| compound | symmetry | system | theory | result |
|---|---|---|---|---|
| WS2 | - | sheet | DFT (r2SCAN) | mean nearest-neighbour distance 2.410 Å; thickness excluding van der Waals radii 3.119 Å; lattice parameter along the a axis 3.183 Å; average S-site bond length (3 nearest neighbors) 2.410 Å |
| Nb3VC2 | P3m1, No. 156 | +1.5% shear, axes [1-100] and [11-20] | DFT (PBE) | mean nearest-neighbour distance 2.135 Å; minimum distance from Nb to its nearest neighbors 2.171 Å; maximum first-shell bond length around niobium 2.205 Å |
| ScTaO4 (scandium tantalate) | P2_1, No. 4 | at the lattice parameters of YTaO4 | DFT (PBE) | mean nearest-neighbour distance 2.036 Å; average Sc-site bond length (7 nearest neighbors) 2.260 Å |
| SnMoS4 | - | two-dimensional (2D) nanosheet | DFT (PBE) | mean nearest-neighbour distance 2.480 Å; thickness excluding van der Waals radii 3.289 Å; lattice parameter along the a axis 3.395 Å; unit-cell edge length b 11.94 Å; average Sn-site bond length (6 nearest neighbors) 2.618 Å |
| In3Al2GaSe6 | - | two-dimensional (2D) nanosheet, uniaxially strained by +1.5% along a shortest lattice vector | DFT (PBE) | mean nearest-neighbour distance 2.575 Å; thickness excluding van der Waals radii 5.124 Å; minimum distance from Se to its nearest neighbors 2.498 Å; maximum first-shell bond length around selenium 2.666 Å; in-plane lateral strain -0.361 % |
| SrSiCS | - | sheet | DFT (PBEsol) | mean nearest-neighbour distance 2.061 Å; thickness excluding van der Waals radii 4.021 Å; lattice parameter along the a axis 3.673 Å; average Sr-site bond length (3 nearest neighbors) 2.411 Å |
| TiNb2N3 | P-3m1, No. 164 | at the lattice parameters of ZrNb2N3 | DFT (PBEsol) | mean nearest-neighbour distance 2.203 Å; average Ti-site bond length (6 nearest neighbors) 2.176 Å |
| NbGeSb | P4/nmm | +3% uniaxial strain along [110], other dimensions held | DFT (PBEsol) | mean nearest-neighbour distance 2.741 Å; minimum distance from Ge to its nearest neighbors 2.615 Å; maximum first-shell bond length around germanium 2.751 Å |
| MgTiO3 (magnesium titanate) | R-3, No. 148 | at the lattice parameters of CdTiO3 | DFT (PBEsol) | mean nearest-neighbour distance 1.948 Å; average Mg-site bond length (6 nearest neighbors) 2.238 Å |
| Ni2Ga2N | P4/mmm | on the lattice of Ni2Fe2N | DFT (PBEsol) | mean nearest-neighbour distance 2.003 Å; average Ga-site bond length (2 nearest neighbors) 1.854 Å |
| Co2Cl3Br3 | - | two-dimensional (2D) nanosheet | DFT (PBE) | mean nearest-neighbour distance 2.315 Å; thickness excluding van der Waals radii 2.617 Å; lattice parameter along the a axis 6.016 Å; average Co-site bond length (6 nearest neighbors) 2.330 Å |
| PdNiSi2 | Pmn2_1, No. 31 | +2% (010) biaxial strain, out-of-plane dimension fixed | DFT (LDA) | mean nearest-neighbour distance 2.346 Å; minimum distance from Pd to its nearest neighbors 2.335 Å; maximum first-shell bond length around palladium 2.840 Å |
| MnP-type palladium monosilicide | Pnma, No. 62 | +1.5% (001) biaxial strain, out-of-plane dimension fixed | DFT (PBE) | mean nearest-neighbour distance 2.470 Å; minimum distance from Pd to its nearest neighbors 2.470 Å; maximum first-shell bond length around palladium 2.956 Å |
| NbSnS2Se2 | - | two-dimensional (2D) nanosheet | DFT (LDA) | mean nearest-neighbour distance 2.497 Å; thickness excluding van der Waals radii 3.004 Å; lattice parameter along the a axis 3.547 Å; unit-cell edge length b 6.516 Å; average Nb-site bond length (6 nearest neighbors) 2.519 Å |
| Sr2HfTiO6 | Pmm2, No. 25 | +2.4% (001) biaxial strain, out-of-plane dimension fixed | DFT (PBEsol) | mean nearest-neighbour distance 2.106 Å; minimum distance from Ti to its nearest neighbors 1.828 Å; maximum first-shell bond length around titanium 2.230 Å |
| AlAs | Fm-3m | on the lattice of SnAs | DFT (PBE) | mean nearest-neighbour distance 2.902 Å; average Al-site bond length (6 nearest neighbors) 2.902 Å |